Computed values

Hf2TaFe3Sb3 in Imm2 by GGA-PBE → formation enthalpy -0.3 eV/atom
AcBe2F7 in R-3 by r2SCAN+rVV10 → formation enthalpy -3.9 eV/atom
ordered NbI2.25Cl0.75 in P1 by r2SCAN+D4 → formation enthalpy -0.9 eV/atom
BaSrFe2O6 in R-3m by r²SCAN → formation enthalpy -2.3 eV/atom
Zr2GeO6 in P-1 by GGA-PBE → formation enthalpy -2.8 eV/atom
MgMn2Cr2O8 in C2/m by r²SCAN → formation enthalpy -2.2 eV/atom
U2OsC2 in I4/mmm by r²SCAN → formation enthalpy -0.3 eV/atom
CoV2O6 in C2/c by r2SCAN+U → formation enthalpy -2.0 eV/atom